Simulation summary

1. monoclinic InGaZnO$_4$ in P2/m, In vacancy complexed with the O vacancy, Ga and Zn ordered in rows, charge -1, on the O site with 1 Zn at 1.98 Å and 3 In at 2.15 to 2.17 Å and the In site with 6 O at 2.15 to 2.21 Å, atom: In with 5 O at 2.08 to 2.23 Å, 2.4 Å from the defect: HSE06 ΔSCF on r²SCAN geometries (remark: such values missed their lab check, which had only other elements) In 3d core-level shift relative to the same site in the perfect crystal 0.16 eV, In 3d BE shift referenced to the mean over In sites in the pristine host 0.13 eV